Calculations on adsorbed NH$_3$ → adsorbed NH$_2$ + adsorbed H on Ru(0001) bearing 1.9 Me-amd ligands per nm² (1.59 nm² cell, Me-amd: N,N'-dimethylacetamidinate) with optB88-vdW//rev-vdW-DF2 (remark: not checked against measurements) yield a reaction energy with each species adsorbed separately of -0.21 eV.
Calculations on the reaction CH3CH2I* → CH3CHI* + H* on Mo(110) precovered with 2.9 (CH3)3CN per nm² (1.75 nm² cell) with RPBE//rev-vdW-DF2 (remark: not checked against measurements) yield a reaction energy with each species adsorbed separately of 1.46 eV.
Calculations on the surface dissociation step CH$_3$CCHC(CH$_3$)O* + * → CH$_3$CCHCCH$_3$* + O* on Co/Si-terminated CoSi$_2$(110) with r²SCAN+rVV10//rev-vdW-DF2 (remark: not checked against measurements) yield a reaction energy with each species adsorbed separately of -1.70 eV.
Calculations on the reaction Mo(N(CH3)2)4* → Mo(N(CH3)2)3* + N(CH3)2* on Si-terminated tetragonal MoSi2(112) precovered with 1.2 N(CH3)2 per nm² (1.65 nm² cell) with r²SCAN+rVV10//rev-vdW-DF2 (remark: this method puts whole depositions too far uphill) yield a reaction energy with each species adsorbed separately of -2.55 eV.
Calculations on the reaction Ni(iPr-dad)2* → Ni(iPr-dad)* + iPr-dad* on Ni(111) (iPr-dad: 1,4-diisopropyl-1,4-diazabutadiene) with rev-vdW-DF2 (remark: this method puts whole depositions too far uphill) yield a reaction energy with each species adsorbed separately of -0.73 eV.
Calculations on the reaction Sn (second layer) + Ge (top layer) → Sn (top layer) + Ge (second layer) (direct exchange between the top two layers; the two bonded atoms swap places directly, with no adatom or vacancy to help) on Cl-covered Ge(001)-2×1 (2.56 nm² cell) with r²SCAN+rVV10 (remark: not checked against measurements) yield a reaction energy of -0.23 eV.
Calculations on the surface reaction HfF$_4$* + SiH$_3$* → HfF$_3$* + SiH$_3$F* on an Si-terminated (210) slab of HfSi (axes b < c < a) with RPBE//rev-vdW-DF2 (remark: this method puts whole depositions too far uphill) yield a reaction energy with each species adsorbed separately of 0.43 eV.
Calculations on the reaction PH2* → PH* + H* (decomposition of an adsorbed fragment; the group's H moves to a surface Ge atom that is two bonds from its site, and its P atom bonds to a surface Ge atom that is two bonds from its site) at the two atoms of one dimer (Ge-PH2 and Ge-H) on otherwise bare Ge(001)-(2×1) strained +1.5% in plane (2.64 nm² cell) with rev-vdW-DF2//r²SCAN+rVV10 (remark: not checked against measurements) yield a ΔE$_r$ to the product at the lowest-energy site found of 0.04 eV.